Formula  Case  Functional  Remark  Result
a C vacancy with added 3 H near the interface of SiO2 on the polar faces of 4H-SiC  3.8 Å into the 4H-SiC from interface 1, the Si face, (0001), of 4H-SiC against SiO2  HSE06  one site in one model; not checked against measurements  −ΔE for the capture of 3 free H atoms, with q = +2 before and after capture 4.95 eV; −ΔE for the capture of 3 free H atoms, with q = +1 before and after capture 7.59 eV; −ΔE for the capture of 3 free H atoms, with q = 0 before and after capture 7.19 eV; −ΔE for the capture of 3 free H atoms, with q = -1 before and after capture 7.26 eV; binding energy (positive if bound) relative to 3 free H atoms (Fermi level at the VBM of 4H-SiC) 6.20 eV; binding energy (positive if bound) relative to 3 free H atoms (Fermi level at mid-gap of 4H-SiC) 7.59 eV
near-interface Si vacancy with 3 added H in an amorphous SiO2/amorphous InGaZnO4 stack  depth in a-SiO2 = 1.8 Å, relative to interface 1  HSE06  one site in one model; includes a wider rearrangement of the stack; not checked against measurements  −ΔE for the capture of 3 free H atoms, with q = +2 before and after capture 12.20 eV; −ΔE for the capture of 3 free H atoms, with q = +1 before and after capture 12.58 eV; −ΔE for the capture of 3 free H atoms, with q = 0 before and after capture 12.84 eV; E_bind(3 H) referenced to free atoms, positive for binding, at E_F = E_V of a-InGaZnO4 13.46 eV; total detachment energy of 3 H to free atoms, Fermi level at midgap of amorphous InGaZnO4 12.58 eV
Si vacancy with 3 added H atoms near the Si2N2O/Si(001) interface  3.5 Å from interface 1 on the Si side  r²SCAN  one site in one model; a nearby site is lower; a lower state of another sort isn't counted; a broken-symmetry spin state; includes a wider rearrangement of the stack; not checked against measurements  E_b relative to 3 isolated H atoms (E_b > 0 if bound), E_F at the conduction band minimum of Si 9.93 eV